crystal; space group; case; functional; remark; result; observed
AlBN2; No. 160; 5 GPa; r2SCAN; -; "lattice constant a 2.829 Å; lattice constant c 27.76 Å; density 3.409 g/cm³; mean distance to the nearest neighbour 1.645 Å; shortest distance from N to its first shell of neighbours 1.514 Å; longest distance from N to its first shell of neighbours 1.864 Å"; -
β-MoGe2; No. 139; under +3% shear between [001] and [100]; PBEsol; -; lowest optical phonon at the zone centre (negative if imaginary) 184.7 cm⁻¹; -
α-N; No. 205; -; HSE06+D3; doubtful: two programs disagree under rVV10; "lattice constant a 5.546 Å; shortest distance from N to its first shell of neighbours 1.102 Å; longest distance from N to its first shell of neighbours 1.102 Å"; a = 5.659 Å (α-N)
CaCdBr2; No. 166; -; PBEsol; doubtful: two programs disagree under PBEsol; volume 35.3 Å³/atom; -
HfTi2SiC4; No. 156; +1.6% equibiaxial strain in (0001); PBEsol; -; volume 12.9 Å³/atom; -
LaMgSi; No. 109; -; PBEsol; -; volume 24.7 Å³/atom; -
Mg2CdZnTe4; P-4m2; +3% biaxial strain in the (110) plane, other dimensions held; r2SCAN; without LO-TO splitting; top optical phonon 274 cm-1; -
Na2AlInH8; No. 38; -; PBEsol; doubtful; hole mass (harmonic mean over directions) 1.256 m_e; -